crystal	space group	case	functional	remark	result
BiPCr2O6	R3	-	DFT (PBE)	not the ground state	ρ 5.835 g cm⁻³; nearest-neighbor distance averaged over all atoms 1.820 Å; lattice constant a 5.294 Å; lattice parameter c 15.48 Å; average distance from the P site to its 6 nearest neighbors 2.222 Å
Fe3MnPtNi	P4mm	-1.5% biaxial strain in the (001) plane	r2SCAN meta-GGA	-	density of electronic states g(E) within roughly 0.2 eV on either side of the Fermi level 0.436 states/eV per atom; spin polarisation of the electronic states near the Fermi level -4.37 %; highest spin moment of any atom 3.081 μ_B
Mg₂ZnO₃	P6̄m2, #187	+2.4% uniaxial strain along [1-100], other dimensions held	MACE-MPA-0 (machine-learned potential)	-	energy relative to the unstrained structure 3.506 meV atom⁻¹; uniaxial stress (tension positive) 3.954 GPa
CoRuGeSi	Pmm2, #25	on the lattice of CoNiGeSi	LAK	-	total magnetic moment per atom 0.3 μB per atom
silver indium telluride (AgInTe₂)	R3̄m, #166	-	DFT (PBE)	-	density of electronic states g(E) within roughly 0.2 eV on either side of the Fermi level 0.527 states/eV per atom; mean magnitude of the group velocity on the Fermi surface 6.309 10⁵ m/s
titanium orthosilicate (TiSiO₄)	Cmmm, #65	+0.5% biaxial strain in the (001) plane	r2SCAN meta-GGA	-	reciprocal of the direction-averaged inverse hole effective mass 1.839 m_0; energy relative to the unstrained structure 0.662 meV atom⁻¹; mean in-plane stress σ_∥ (positive = tensile) 2.306 GPa
W₃CrFe₈	P3m1, #156	-	SevenNet-0 (machine-learned potential)	-	Hill shear modulus 81.12 GPa; E_VRH 220.3 GPa; elastic modulus C11 397.0 GPa; elastic modulus C12 205.9 GPa; elastic modulus C13 188.5 GPa; elastic modulus C33 364.8 GPa
ordered In₀.₅Ga₀.₅AlO₃	Cm, #8	+1.5% biaxial strain in the (010) plane, other dimensions held	r2SCAN meta-GGA	-	theoretical lowest direct bandgap 3.322 eV